Calculations on Rh self-diffusion along the Σ5 (210)[001] symmetric tilt boundary in fcc Rh with RPBE (remark: the same calculation in r2SCAN missed its lab check) yield a sum of migration energy along [001] and any defect formation energy of 1.80 eV, a sum of migration energy along [1-20] and any defect formation energy of 2.11 eV and a minimum activation energy over directions, referenced to bulk diffusion of -1.64 eV.
With r2SCAN, we obtain for O diffusion along the (10-12)[1-210] symmetric tilt grain boundary in hcp Ru (remark: this method missed its lab check) a sum of migration energy along [1-210] and any defect formation energy of 0.85 eV, a sum of migration energy along [10-1-1] and any defect formation energy of 2.39 eV, a minimum activation energy over directions, referenced to bulk diffusion of -0.28 eV and a Qgb,min − Q_bulk + E_seg of -1.55 eV.
With PBEsol, we obtain for H diffusion along the Σ11 (113)[1-10] symmetric tilt grain boundary in fcc Al (remark: the same calculation in r2SCAN missed its lab check) a sum of migration energy along [1-10] and any defect formation energy of 0.08 eV, a sum of migration energy along [33-2] and any defect formation energy of 0.22 eV, a minimum activation energy over directions, referenced to bulk diffusion of -0.09 eV and a Qgb,min − Q_bulk + E_seg of -0.24 eV.
Calculations on grain boundary diffusion of O along the Σ5 (310)[001] symmetric tilt grain boundary in fcc Cu with r2SCAN (remark: this method missed its lab check) yield a sum of migration energy along [001] and any defect formation energy of 0.36 eV, a sum of migration energy along [1-30] and any defect formation energy of 0.77 eV, a minimum activation energy over directions, referenced to bulk diffusion of -0.24 eV and a Qgb,min − Q_bulk + E_seg of -1.30 eV.
With rev-vdW-DF2, we obtain for Cu self-diffusion along the coincidence interface of Cu(111) with two sheets of graphene (matched at 12:13 surface cells, rotated by 16.1°, graphene strained by -1.5% and -1.5%) (remark: the same calculation in r2SCAN missed its lab check; an idealized interface) a sum of migration energy along [-101] and any defect formation energy of 0.93 eV, a sum of migration energy along [1-21] and any defect formation energy of 0.93 eV and a minimum activation energy over directions, referenced to bulk diffusion of -0.91 eV.
With RPBE, we obtain for Mo self-diffusion in bulk bcc Mo (remark: the same calculation in r2SCAN missed its lab check) a total activation energy for diffusion of 3.95 eV.
Calculations on self-diffusion in bulk Ir with PBEsol (remark: the same calculation in r2SCAN missed its lab check) yield a total activation energy for diffusion of 4.70 eV.
With r2SCAN, we obtain for nickel diffusing along a symmetric Σ3 (111)[1-10] tilt grain boundary in BCC tungsten (remark: this method missed its lab check) a sum of migration energy along [1-10] and any defect formation energy of 2.74 eV, a sum of migration energy along [11-2] and any defect formation energy of 2.74 eV, a minimum activation energy over directions, referenced to bulk diffusion of -2.33 eV and a Qgb,min − Q_bulk + E_seg of -4.39 eV.
Calculations on Cu self-diffusion along the coincidence interface of Cu(111) with Ti(0001) (matched at 4:3 surface cells, rotated by 30°, Ti strained by -0.6% and -0.6%) with PBEsol (remark: the same calculation in r2SCAN missed its lab check; an idealized interface; metastable, as the host can rebuild around the defect) yield a sum of migration energy along [-101] and any defect formation energy of 1.47 eV and a sum of migration energy along [1-21] and any defect formation energy of 1.47 eV.
With r2SCAN, we obtain for GB diffusion of Ga in fcc Au, Σ9 (221)[1-10] symmetric tilt boundary (remark: this method missed its lab check) a sum of migration energy along [1-10] and any defect formation energy of 0.51 eV, a sum of migration energy along [11-4] and any defect formation energy of 0.76 eV, a minimum activation energy over directions, referenced to bulk diffusion of -0.12 eV and a Qgb,min − Q_bulk + E_seg of -0.46 eV.
With RPBE, we obtain for O diffusion along the coincidence interface of Cu(111) with N-terminated TiN(111) (matched at 4:3 surface cells, rotated by 30°, TiN strained by -2.4% and -2.4%) (remark: the same calculation in r2SCAN missed its lab check; an idealized interface) a sum of migration energy along [-101] and any defect formation energy of 0.69 eV, a sum of migration energy along [1-21] and any defect formation energy of 0.69 eV, a minimum activation energy over directions, referenced to bulk diffusion of 0.23 eV and a Qgb,min − Q_bulk + E_seg of -0.24 eV.
With r2SCAN, we obtain for Rh self-diffusion along the coincidence interface of Rh(111) with Ti-terminated TiN(111) (matched at 16:13 surface cells, rotated by 13.9°, TiN strained by -0.4% and -0.4%) (remark: this method missed its lab check; an idealized interface) a sum of migration energy along [-101] and any defect formation energy of 3.19 eV, a sum of migration energy along [1-21] and any defect formation energy of 3.19 eV and a minimum activation energy over directions, referenced to bulk diffusion of -0.51 eV.
With r2SCAN, we obtain for Cu self-diffusion along the coincidence interface of Cu(111) with N-terminated wurtzite AlN(000-1) (matched at 13:9 surface cells, rotated by 13.9°, AlN strained by -2.2% and -2.2%) (remark: this method missed its lab check; an idealized interface) a sum of migration energy along [-101] and any defect formation energy of 0.53 eV, a sum of migration energy along [1-21] and any defect formation energy of 0.53 eV and a minimum activation energy over directions, referenced to bulk diffusion of -1.43 eV.
With RPBE, we obtain for grain boundary diffusion of C along the Σ5 (310)[001] symmetric tilt grain boundary in fcc Ag (remark: the same calculation in r2SCAN missed its lab check) a sum of migration energy along [001] and any defect formation energy of 0.40 eV, a sum of migration energy along [1-30] and any defect formation energy of 0.65 eV, a minimum activation energy over directions, referenced to bulk diffusion of -0.31 eV and a Qgb,min − Q_bulk + E_seg of -0.71 eV.
With r2SCAN, we obtain for Mn diffusion along the coincidence interface of Cu(111) with β-Si3N4(0001) (periodic interface cell with 9:1 surface cells, 0° between the lattices, Si₃N₄ strain -0.3% × -0.3%) (remark: this method missed its lab check; an idealized interface) a sum of migration energy along [-101] and any defect formation energy of 1.65 eV, a sum of migration energy along [1-21] and any defect formation energy of 1.65 eV, a minimum activation energy over directions, referenced to bulk diffusion of -0.24 eV and a Qgb,min − Q_bulk + E_seg of -0.66 eV.
Calculations on Ti self-diffusion along the (10-12)[1-210] symmetric tilt grain boundary in hcp Ti with r2SCAN (remark: this method missed its lab check; the host has moments that may be an artifact; not relaxed in its magnetic state) yield a sum of migration energy along [10-1-1] and any defect formation energy of 2.05 eV and a minimum activation energy over directions, referenced to bulk diffusion of -1.01 eV.